rhombohedral Ag2TlBiCl6 (space group R3, no. 146), neutral Ag vacancy (site 1 of 2), 30 atoms per supercell | mBEEF (remark: doubtful: the moment doesn't fit the electron count, so bands are partly filled on this k-mesh) | net spin moment of the cell: 0.681 μB | largest spin moment on one atom: 0.155 μB
Fr4TiSe4 (space group I-42m), neutral Fr vacancy, 36-atom cell | GGA-PBEsol (remark: doubtful) | net spin moment of the cell: 0.473 μB | largest spin moment on one atom: 0.074 μB
tetragonal Sc6RuCo (space group I4/mmm, no. 139), neutral Sc vacancy (4-fold site), 32 atoms per supercell | HSE (remark: doubtful) | net spin moment of the cell: 9.273 μB
orthorhombic KThCuS3 (space group Cmcm, no. 63), neutral Cu vacancy, 36 atoms per supercell | GGA-PBEsol (remark: doubtful: the moment doesn't fit the electron count, so bands are partly filled on this k-mesh) | net spin moment of the cell: 0.677 μB | largest spin moment on one atom: 0.087 μB
orthorhombic Ag2AsOF5 (space group Imm2, no. 44), O-site N, 1 in every 4 substituted | GGA-PBEsol | net spin moment of the cell: 1 μB | largest spin moment on one atom: 0.549 μB
trigonal Rb2LiRhH6 (space group P-3m1, no. 164), neutral Li vacancy, 60 atoms per supercell | r²SCAN+rVV10 | net spin moment of the cell: 1 μB | largest spin moment on one atom: 0.187 μB
tetragonal FeGa3 (space group P4_2/mnm, no. 136), Ga-site Li (3-fold site), 1 in every 24 substituted | GGA-PBEsol | net spin moment of the cell: 1.991 μB | largest spin moment on one atom: 1.018 μB
tetragonal K3NO3 (space group I4cm, no. 108), O-site Cl (6-fold site), 1 in every 12 substituted | MS-B86bl | net spin moment of the cell: 1 μB | largest spin moment on one atom: 0.243 μB
InGaSeTe (space group P63mc), Pb substituting for In, 1 in 8 | LDA+U (remark: doubtful: the moment doesn't fit the electron count, so bands are partly filled on this k-mesh) | net spin moment of the cell: 0.555 μB | largest spin moment on one atom: 0.079 μB
rhombohedral Ba2La2NiTe2O12 (space group R-3, no. 148), neutral O vacancy (next to 1 Te), 38 atoms per supercell | BEEF-vdW | net spin moment of the cell: 4.004 μB | largest spin moment on one atom: 1.572 μB
L12 Pd3Sn (space group Pm-3m), Re substituting for Pd, 1 in 24 | PBEsol+SOC (remark: doubtful: the moment doesn't fit the electron count, so bands are partly filled on this k-mesh) | net spin moment of the cell: 2.361 μB | largest spin moment on one atom: 1.183 μB | largest orbital moment on one atom, in size: 0.197 μB
Ga4Al3P7 (space group R3), O substituting for P (site 3 of 3), 1 in 21 | r²SCAN+rVV10 (remark: doubtful) | net spin moment of the cell: 0.250 μB | largest spin moment on one atom: 0.010 μB
monoclinic ordered Sn0.4375Si0.5625 (space group Cm, no. 8), neutral Si vacancy (site 4 of 9), 48 atoms per supercell | r²SCAN+rVV10 (remark: doubtful: a label or description may not fit the structure that was computed) | net spin moment of the cell: 0.379 μB | largest spin moment on one atom: 0.069 μB
Na2LiScCl6 (space group R3), neutral Cl vacancy (site 2 of 2), 40-atom cell | LDA | net spin moment of the cell: 0.998 μB | largest spin moment on one atom: 0.382 μB
tetragonal BaTiO3 (space group P4mm), neutral O vacancy (next to 1 Ti), 30-atom cell | r²SCAN+rVV10 (remark: doubtful) | net spin moment of the cell: 1.954 μB
In2GaTeSe2, neutral In vacancy (site 1 of 4) in a sheet, 36-atom cell | GGA-PBEsol | net spin moment of the cell: 1 μB | largest spin moment on one atom: 0.140 μB
tetragonal CsCd4P3 (space group P4/mmm, no. 123), neutral P vacancy (4-fold site), 32 atoms per supercell | r²SCAN (remark: doubtful) | net spin moment of the cell: 1 μB
Ga3NAs2 (space group Pmm2), neutral As vacancy (site 1 of 3), 24-atom cell | GGA-PBEsol (remark: doubtful) | net spin moment of the cell: 0.453 μB | largest spin moment on one atom: 0.031 μB
trigonal Cu2PtC6N8H6 (space group P-3m1, no. 164), neutral H vacancy, 69 atoms per supercell | r²SCAN | net spin moment of the cell: 1 μB | largest spin moment on one atom: 0.418 μB
Bi3O4Br (space group P4/mmm), Pb substituting for Bi (8-fold site), 1 in 12 | vdW-DF | net spin moment of the cell: 1 μB | largest spin moment on one atom: 0.256 μB
cubic Ba2RuAlO6 (space group Fm-3m, no. 225), neutral O vacancy, 30 atoms per supercell | r²SCAN (remark: not the ground state; doubtful: two programs disagree under PBEsol) | net spin moment of the cell: 9 μB | largest spin moment on one atom: 2.389 μB
two-layer pseudowollastonite (CaSiO3), Si-site B (site 1 of 2), 1 in every 6 substituted | GGA-PBEsol | net spin moment of the cell: 1 μB | largest spin moment on one atom: 0.324 μB
tetragonal Zr2Ir2CoNiAl2 (space group P-4m2, no. 115), neutral Co vacancy, 32 atoms per supercell | GGA-PBEsol (remark: doubtful) | net spin moment of the cell: 1.943 μB
orthorhombic ScNiAlO4 (space group Imma, no. 74), neutral O vacancy (2-fold site), 28 atoms per supercell | GGA-PBEsol (remark: not the ground state) | net spin moment of the cell: 6.031 μB | largest spin moment on one atom: 1.494 μB